Calculated properties

r2SCAN gives PScY (I4/mmm) an Y 4d orbital occupancy per atom of 2.2, a centroid of the occupied Y 4d PDOS (EF = 0) of -2.24 eV, a Sc 3d orbital occupancy per atom of 2.0, a centroid of the occupied Sc 3d PDOS (EF = 0) of -1.63 eV, a P 3p orbital occupancy per atom of 4.0 and a centroid of the occupied P 3p PDOS (EF = 0) of -3.64 eV.

r2SCAN predicts that GaHfIr₂ (P4/mmm) has an Ir 5d orbital occupancy per atom of 8.0, a centroid of the occupied Ir 5d PDOS (EF = 0) of -3.49 eV, a Hf 5d orbital occupancy per atom of 3.0, a centroid of the occupied Hf 5d PDOS (EF = 0) of -4.16 eV, a Ga 4s orbital occupancy per atom of 1.1 and a centroid of the occupied Ga 4s PDOS (EF = 0) of -8.16 eV.

r2SCAN+U+rVV10 gives copper selenite (CuSeO₃) (C2/m) a Cu 3d orbital occupancy per atom of 9.2, a VBM-referenced center of mass of the occupied Cu 3d partial DOS of -3.78 eV, a Se 4p orbital occupancy per atom of 2.1, a VBM-referenced center of mass of the occupied Se 4p partial DOS of -5.20 eV, an O 2p orbital occupancy per atom of 5.0 and a VBM-referenced center of mass of the occupied O 2p partial DOS of -3.40 eV.

r2SCAN gives Zr2VPt9 (P4/mmm) a Zr 4d orbital occupancy per atom of 2.9, a centroid of the occupied Zr 4d PDOS (EF = 0) of -3.97 eV, a V 3d orbital occupancy per atom of 3.7, a centroid of the occupied V 3d PDOS (EF = 0) of -2.14 eV, a Pt 5d orbital occupancy per atom of 9.0 and a centroid of the occupied Pt 5d PDOS (EF = 0) of -3.76 eV.

r2SCAN predicts that Nb₂O₁₂Pb₄TiZn (Pm) has a Pb 6s orbital occupancy per atom of 1.8, a VBM-referenced center of mass of the occupied Pb 6s partial DOS of -6.41 eV, a Pb 6p orbital occupancy per atom of 0.9, a VBM-referenced center of mass of the occupied Pb 6p partial DOS of -4.02 eV, a Zn 3d orbital occupancy per atom of 9.9 and a VBM-referenced center of mass of the occupied Zn 3d partial DOS of -5.25 eV.

r2SCAN+rVV10 gives CsRhUS3 (Cmcm) a Cs 5p orbital occupancy per atom of 6.0, a centroid of the occupied Cs 5p PDOS (EF = 0) of -8.88 eV, a Rh 4d orbital occupancy per atom of 8.1, a centroid of the occupied Rh 4d PDOS (EF = 0) of -2.45 eV, a U 6d orbital occupancy per atom of 2.8 and a U 5f orbital occupancy per atom of 2.9.

r2SCAN predicts that O₆SbSr₂Zn (P2₁/c) has an O 2p orbital occupancy per atom of 5.2 and a centroid of the occupied O 2p PDOS (EF = 0) of -1.85 eV.

r2SCAN gives Ag₂CdGa₂S₈Zn₃ (P1) a Ga 4s orbital occupancy per atom of 0.9, a VBM-referenced center of mass of the occupied Ga 4s partial DOS of -8.18 eV, a Ga 4p orbital occupancy per atom of 1.7, a S 3p orbital occupancy per atom of 5.0 and a VBM-referenced center of mass of the occupied S 3p partial DOS of -2.77 eV.